## CaGeO3 perovskite (space group Pnma, no. 62), (001) slab, 5.3-Å-thick slab
SCAN+rVV10 results
ionization potential: 5.35 eV

## α-Li2IrO3 (space group C2/m, no. 12), (010) slab, 12.6-Å-thick slab
DFT (LDA) results
ionization potential: 5.37 eV

## BeZnTe2, (010) slab, film thickness ca. 8 Å, Miller–Bravais indices {11-20} in the hexagonal parent, Se substitution at the outermost Te positions
DFT (r2SCAN) results
ionization potential: 5.79 eV

## RbKS (space group Pnma, no. 62), (001) slab, 9.4-Å-thick slab
N12-SX results
ionization potential: 3.19 eV

## YTlSeTe (space group P-6m2, no. 187), (11-20) slab, 10.5-Å-thick slab
DFT (r2SCAN) results
ionization potential: 4.55 eV

## SrMg2O3 (space group Immm, no. 71), (100) slab, 8.3-Å-thick slab
hybrid DFT (HSE06) results
ionization potential: 5.04 eV

## LaI3 (space group Cmcm, no. 63), 2D sheet, 1L
HISS results
ionization potential: 6.98 eV

## Sr2NF, (001) film, about 13 Å thick
DFT-PBEsol results
ionization potential: 2.56 eV

## Zr3S2Se4, neutral S on the Se site (site 2 of 2) in a sheet, 27 atoms/cell
r2SCAN+rVV10 results
ionization potential: 6.17 eV

## Sr2HfTe4 (space group Pbam, no. 55), (100) slab, 8.2-Å-thick slab
HSE12s results
ionization potential: 4.97 eV

## BaGeOsO6 (space group P312, no. 149), (11-20) slab, 5.2-Å-thick slab
r2SCAN+rVV10 results
ionization potential: 5.80 eV

## TlInF3 (space group C2/m), (110) surface, 12.5 Å film
DFT (r2SCAN) results
ionization potential: 6.03 eV

## Y2NiZnO6 (space group R-3, no. 148), (11-20) slab, 8.1-Å-thick slab
vdW-DF2 results
ionization potential: 6.63 eV

## SnS2 (space group I-42d, no. 122), (110) slab, 10.1-Å-thick slab
optB88-vdW results
ionization potential: 6.74 eV
experiment: SnS2 (P-3m1): ionisation energy = 6.54 eV

## RbScTe2 (space group R-3m, no. 166), (11-20) slab, 8.5-Å-thick slab
TASK results
ionization potential: 4.39 eV

## SrNiF4 (space group Cmc21, no. 36), (010) slab, 21.5-Å-thick slab
DFT (r2SCAN) results
remark: not the ground state
ionization potential: 6.20 eV